DFT results

DFT-PBEsol gives Al4Ba (space group I4/mmm, No. 139) (at 1 GPa) a DOS within ~0.2 eV of E_F of 0.269 states/eV per atom.
PET-OMat-S (machine-learned potential) predicts that MoHfN2 (space group P-3m1, No. 164) has a C44 of 192.0 GPa, a VRH Poisson's ratio of 0.262, a polycrystalline longitudinal sound velocity of 6.501 km/s, a speed of sound (shear waves, polycrystal) of 3.694 km/s and a θ_D^el of 549.1 K.